Simulation summary

We ran r²SCAN on Pb at the Ga position (PbGa) (site 3 of 5) in Ga5Rh3 [P-1, triclinic] (1-in-20 replacement) and found that its ΔE_sub is 2.04 eV.